DFT results

RbNbO₃(0 1 0) surface (P1̄), outermost layer half a plane of Rb, subsurface O | r2SCAN | outward relaxation of surface Rb atoms relative to the slab center: 0.12 Å
scheelite-type KTcO₄(0 0 1) surface (I4₁/a), outermost layer 2 O, subsurface KTc | r2SCAN | outward relaxation of surface O atoms relative to the slab center: -0.04 Å
Al₂Te₂Se(1 1 0) surface (Imm2), outermost layer Te, subsurface Al | r²SCAN+rVV10 | outward relaxation of surface Te atoms relative to the slab center: 0.16 Å
In₂TiO₅(1 0 0) surface (Pnma), outermost layer O, subsurface In, O, O and InTi | r2SCAN | outward relaxation of surface O atoms relative to the slab center: -0.01 Å
stannite Cu₂MnSnSe₄(1 0 3) surface, outermost layer half a plane of Mn, subsurface Se | r2SCAN | outward relaxation of surface Mn atoms relative to the slab center: -1.70 Å
NaNdSe₂(101̄4) surface (R3̄m), outermost layer NaNdSe₂, subsurface NaNdSe₂ | r²SCAN+rVV10 | outward relaxation of surface Se atoms relative to the slab center: 0.04 Å | outward relaxation of surface Na atoms relative to the slab center: -0.02 Å | outward relaxation of surface Nd atoms relative to the slab center: -0.16 Å
α-Tl(101̄0) surface, outermost layer Tl, subsurface Tl | r2SCAN | outward relaxation of surface Tl atoms relative to the slab center: -0.20 Å
C15 HfCo₂(1 1 0) surface, outermost layer half a plane of Co, subsurface HfCo | r2SCAN | outward relaxation of surface Co atoms relative to the slab center: -0.18 Å
Bi3GaS6 (Cmc21), (010) surface, ending in 2 S over S and 3 Bi | r²SCAN+rVV10 | outward relaxation of surface S atoms relative to the slab center: 0.24 Å
Eu(BH₄)₂(0 0 1) surface (Pbcn), outermost layer H, subsurface H | r2SCAN | outward relaxation of surface H atoms relative to the slab center: -0.23 Å
AgCd₂AlTe₄(0 0 1) surface (I4̄2m), outermost layer half a plane of Cd, subsurface 2 Te | r²SCAN+rVV10 | outward relaxation of surface Cd atoms relative to the slab center: -1.59 Å
AuCu3-type YbSn₃(1 1 1) surface, outermost layer YbSn₃, subsurface YbSn₃ | r2SCAN | outward relaxation of surface Yb atoms relative to the slab center: -0.17 Å | outward relaxation of surface Sn atoms relative to the slab center: 0.00 Å
LiTiO(PO₄) (Pnma), (0 1 0) face, outermost layer half a plane of Li, subsurface O | r2SCAN | outward relaxation of surface Li atoms relative to the slab center: -0.36 Å
FeP₃O₁₁(1 0 1̄) surface (C2/c), outermost layer O, subsurface O | r²SCAN+U | outward relaxation of surface O atoms relative to the slab center: 0.29 Å
2H delafossite AgCoO₂(101̄0) surface, outermost layer AgO₂, subsurface 2 Co | r²SCAN+U | outward relaxation of surface Ag atoms relative to the slab center: 0.06 Å | outward relaxation of surface O atoms relative to the slab center: -0.10 Å
YRuSi(0 0 1) surface (Pnma), outermost layer Y, subsurface Si | r2SCAN | outward relaxation of surface Y atoms relative to the slab center: -0.03 Å
Cs₂MgCl₄(1 0 1) surface (Pnma), outermost layer half a plane of Cl, subsurface half a plane of Cl and CsMg | r²SCAN+rVV10 | outward relaxation of surface Cl atoms relative to the slab center: -0.16 Å
Na4CdP2 (R-3m), (10-11) surface, ending in Na over Na and P | r²SCAN+rVV10 | outward relaxation of surface Na atoms relative to the slab center: -0.02 Å
PuPt(1 1 0) surface (Cmcm), outermost layer Pu, subsurface Pt | r2SCAN | outward relaxation of surface Pu atoms relative to the slab center: -0.14 Å
Cu3Au-type Pt₃Zn(1 1 0) surface, outermost layer half a plane of Pt, subsurface PtZn | r2SCAN | outward relaxation of surface Pt atoms relative to the slab center: -0.24 Å
In₃BiTe(0 0 1) surface (P2₁/m), outermost layer In, subsurface Te | r²SCAN+rVV10 | outward relaxation of surface In atoms relative to the slab center: -0.39 Å
Ca₅P₈(0 1 0) surface (C2/m), outermost layer Ca, subsurface Ca and 2 P | r2SCAN | outward relaxation of surface Ca atoms relative to the slab center: -0.20 Å
BaMnP₂O₇(0 0 1) surface (P2₁/c), outermost layer O, subsurface Ba | r²SCAN+U | outward relaxation of surface O atoms relative to the slab center: -0.34 Å
antiperovskite Co₃ZnC(1 1 0) surface, outermost layer half a plane of Co, subsurface CoZnC | r2SCAN | outward relaxation of surface Co atoms relative to the slab center: -0.18 Å
KOH·4H₂O(1 1 1̄) surface (P2₁/c), outermost layer half a plane of O₂H₂, subsurface 2 H | r²SCAN+rVV10 | outward relaxation of surface H atoms relative to the slab center: -0.45 Å | outward relaxation of surface O atoms relative to the slab center: -0.12 Å
MgTa2N4 (Cmcm), (001) surface, ending in half a plane of MgN over N | r2SCAN | outward relaxation of surface N atoms relative to the slab center: -0.04 Å | outward relaxation of surface Mg atoms relative to the slab center: -0.34 Å
Ca₅Si₄(0 1 0) surface (C2/m), outermost layer Ca₅Si₄, subsurface Ca₅Si₄ | r2SCAN | outward relaxation of surface Si atoms relative to the slab center: -0.16 Å
Co (Fm-3m), (110) surface, ending in half a plane of Co over Co | r2SCAN | outward relaxation of surface Co atoms relative to the slab center: -0.20 Å
CaSnP (P4/nmm), (100) surface, ending in CaSnP over CaSnP | r²SCAN+rVV10 | outward relaxation of surface Ca atoms relative to the slab center: -0.26 Å | outward relaxation of surface Sn atoms relative to the slab center: 0.06 Å | outward relaxation of surface P atoms relative to the slab center: -0.03 Å
K₄Ge(P₂S₆)₂(1 1 1̄) surface (C2/c), outermost layer S, subsurface half a plane of K, S, S and K | r²SCAN+rVV10 | outward relaxation of surface S atoms relative to the slab center: -0.06 Å
TiGe(0 0 1) surface (Pnma), outermost layer Ti, subsurface Ge | r2SCAN | outward relaxation of surface Ti atoms relative to the slab center: -0.23 Å
alpha-Gd₂NCl₃(1 0 0) surface, outermost layer Cl, subsurface Gd | r2SCAN | outward relaxation of surface Cl atoms relative to the slab center: 0.01 Å